monoclinic InWO₄ (P2₁/c) by r²SCAN+U → vibrational free energy F_vib at T = 50 K 66 meV atom⁻¹, vibrational free energy F_vib at T = 100 K 64 meV atom⁻¹, vibrational free energy F_vib at T = 200 K 55 meV atom⁻¹, vibrational free energy F_vib at T = 298 K 38 meV atom⁻¹, vibrational free energy F_vib at T = 600 K -50 meV atom⁻¹, vibrational free energy F_vib at T = 1000 K -222 meV atom⁻¹
tetragonal CsAuI3 perovskite (I4/mmm) by r²SCAN and r²SCAN+rVV10 → electronic part of the relative permittivity (εel) 11.8, ionic dielectric constant 4.17, refractive index n 3.44, birefringence 1.680, reflectance R (hν < Eg) 0.302, electronic part of the polarisability (αel) 37.8 Å³ per formula unit